According to r2SCAN, Ga4Ir2Sr3 in C2/m has a distance between the nearest iridium and gallium atoms of 2.46 Å and a distance between the nearest strontium and gallium atoms of 3.23 Å.

According to r2SCAN, CoSrGe3 in I4mm has a distance between the nearest cobalt and germanium atoms of 2.29 Å and a distance between the nearest strontium and germanium atoms of 3.17 Å.